First-principles data

formula  space group  case  functional  remark  ionization potential [eV]
AgBS<sub>2</sub>  -  (100) thin film, ≈13-Å-thick layer with the outermost S substituted by Se, indices in the ordered crystal's lattice basis  PBEsol  -  5.54
Pb2SSe  I41/amd  (001) surface, 9.0 Å film  HSEsol  -  4.72
NpSeO<sub>5</sub>  P2<sub>1</sub>/m, No. 11  nanosheet, thickness 1 layer  HISS  -  8.75
Hg<sub>3</sub>Zn<sub>2</sub>Se<sub>2</sub>Te<sub>3</sub>  Cm, No. 8  (010) slab, 6.5 Å thick film  PBEsol+D3(BJ)  -  5.22
pseudobrookite-type Sc<sub>2</sub>TiO<sub>5</sub>  -  (010) slab, 10.2 Å thick film  HSE12s  -  8.16
ordered CdS<sub>0.75</sub>Te<sub>0.25</sub>  R3m, No. 160  (11-20) slab, 8.5 Å thick film  SG4  -  5.49
La2ZnTiO6  P21/c  (010) surface, 5.6 Å film  HSE12s  -  6.32
La<sub>2</sub>Pt<sub>2</sub>SbP  P3m1, No. 156  (11-20) slab, 4.4 Å thick film  optB88-vdW  -  3.44
CsCrVCl6  P312  (11-20) surface, 6.2 Å film  PBEsol  -  4.96
Al3BP3As  Pmm2  (100) surface, 9.2 Å film  N12-SX  -  5.48
IrPTe  Pbca  (001) surface, 6.1 Å film  PBEsol  -  5.06
LiZnCl<sub>3</sub>  -  neutral vacancy on the Cl sublattice (4-fold site) in a sheet, supercell size: 40 atoms  r²SCAN+rVV10  doubtful  5.28
PdSe<sub>6</sub>I<sub>2</sub>  -  As dopant on a Se site (site 2 of 3) in a sheet, sublattice concentration 1/24  HSE12s  -  6.32
CuBiSF<sub>2</sub>  Cmcm, No. 63  (100) slab, 3.8 Å thick film  HSE06  -  6.58
BaSn2Te3  P-1  (010) surface, 7.0 Å film  PBEsol  -  5.07
RbSrCl2Br  P4/mbm  (100)-oriented surface, d_slab = 3.8 Å  MVS  -  6.66